| formula | symmetry | case | theory | remark | result |
|---|---|---|---|---|---|
| CuBiF4 | R-3m | at 7.5 GPa | DFT-r2SCAN | - | volumetric strain -8.108 % |
| HfNb2Mo3N6 | P-6m2 | P-6m2 order with 17% unlike pairs | PET-OMAD-S (machine-learned potential) | - | transverse sound velocity v_t of the polycrystalline aggregate 3.849 km/s; Debye temperature Θ_D from the average sound velocity 588.8 K |
| Sn2AsI | R-3m | at 3 GPa | DFT (LDA) | - | volumetric strain -5.518 % |
| RbAgO | I4/mmm | on the lattice of CsAgO | DFT-r2SCAN | - | mean distance to the closest neighbouring atom 2.342 Å; average Rb-site bond length (4 nearest neighbors) 3.007 Å |
| GeSb2Se2Te2 | I-4m2 | - | DFT (LDA) | - | average volume per atom 28.4 Å³/atom |
| AlBAs2 | Cm | +1% biaxial strain in the (001) plane | DFT-PBEsol | - | average volume per atom 19.0 Å³/atom |
| LaAlTe3 | I-4m2 | - | PET-OMat-S+D3(BJ) (machine-learned potential) | without LO-TO splitting | ω_max(Γ) 327 cm-1 |
| zincblende gallium bismuthide | - | +1.6% uniaxial strain along [001] | DFT-PBEsol | without LO-TO splitting | ω_max(Γ) 179 cm-1 |
| SnZr2CGe2 | P3m1 | - | vdW-DF2 | - | DOS within ~0.4 eV of E_F 0.508 states/eV per atom |
| yttrium tantalate (YTaO4) | P-4m2 | - | MACE-MPA-0 (machine-learned potential) | - | frequency of the lowest Γ-point optical mode (negative values denote imaginary frequencies) -146.8 cm-1 |
| AlCrP2S6 | - | atomically thin sheet | DFT-PBEsol | - | work function Φ 4.23 eV |
| PtPdTe2S2 | Pm | -1.6% biaxial strain in the (001) plane | r2SCAN+D3(BJ) | - | average volume per atom 21.0 Å³/atom |
| TiSi2O6 | C222 | - | DFT (LDA) | - | harmonic mean of the directional hole effective masses 2.056 m_e |
| GeTiN2 | R-3m | - | MACE-MPA-0 (machine-learned potential) | - | formation energy per atom -0.43 eV/atom |
| PtRu3 | R-3m | -4.5% uniaxial strain along [1-100] | rSCAN | - | DOS within ~0.2 eV of E_F 1.003 states/eV per atom; average Fermi velocity 5.218 10⁵ m/s |
| LaRhGe3 | I4mm | -1.2% biaxial strain in the (110) plane | AM05 | - | DOS within ~0.2 eV of E_F 0.346 states/eV per atom |
| niobium(V) oxide (Nb2O5) | Cmmm | +2% uniaxial strain along [001], other dimensions held | DFT-PBEsol | - | harmonic mean of the directional hole effective masses 2.082 m_e; energy relative to the unstrained structure 10.60 meV/atom; uniaxial stress (+ tensile, − compressive) 12.11 GPa |
| Ba2HgZnO4 | P4/mmm | +2% biaxial strain in the (001) plane | DFT-PBE | - | ε_zz (z normal to the (001) plane) -1.278 % |
| V4Cr2Co3O18 | P-1 | - | PBE+U | - | magnetic moment 0.18 μB/atom |
| Sn3Si7 | R3m | +0.75% biaxial strain in the (0001) plane | DFT (LDA) | doubtful: the gap is so narrow that the bands may be crossed or inverted | computed E_g^dir 0.033 eV |
| germanium carbide (GeC) | R-3m | at 6 GPa | PBE+D3(BJ) | doubtful: the gap is so narrow that the bands may be inverted | average electron effective mass 0.25 m_e |
| aluminum tantalate (AlTaO4) | C2/c | - | DFT-PBEsol | - | harmonic mean of the directional hole effective masses 0.966 m_e |
| Fe6PtPd5 | P4/mmm | -0.8% uniaxial strain along [100] | DFT-PBE | - | average volume per atom 13.8 Å³/atom |
| CuMnRh2F12 | P-1 | - | DFT-r2SCAN | not the ground state; doubtful: it includes the strain energy of another functional's geometry | formation energy per atom -2.02 eV/atom |